Calculated properties

When CaFe2O4-type CaGa2O4 is calculated with HSE06, the calculated band gap is 5.08 eV. We ran HSE06 on LiFeGe2O6 (#15) and found that its calculated band gap is 4.00 eV.